First-principles data

At the HISS level, V_O with added N near the a-Al2O3/a-InGa3Zn2O8 interface (within non-crystalline Al2O3, 1.2 Å from interface no. 1) (remark: one site in one model; the same calculation in HSE06 missed its lab check) shows a +2/+1 trap level above the valence band edge of amorphous InGa3Zn2O8 of 2.04 eV, a +1/0 trap level above the valence band edge of amorphous InGa3Zn2O8 of 2.26 eV and a 0/-1 trap level above the valence band edge of amorphous InGa3Zn2O8 of 2.71 eV. According to r2SCAN, O vacancy decorated with 2 H atoms near the amorphous HfO2/amorphous InGa3Zn2O8 interface (within non-crystalline InGa3Zn2O8, 2.5 Å from interface no. 1) (remark: one site in one model; one charge is only metastable; includes a wider rearrangement of the stack; the same calculation in HSE06 missed its lab check) has a +2/+1 trap level above the valence band edge of amorphous InGa3Zn2O8 of 3.35 eV and a +2/0 trap level above the valence band edge of amorphous InGa3Zn2O8 of 2.73 eV.